Calculated properties

Calculations on SrYAg2 in P4/mmm, #123 with optB88-vdW yield an E_f of -0.3 eV atom⁻¹.